## rhombohedral Mn3 Ni1 Si4 (No. 146)
r2SCAN results
density: 6.09 g/cm³
energy above competing phases: 37 meV/atom
cohesive energy: 4.46 eV/atom
states at Fermi level: 0.54 per eV per atom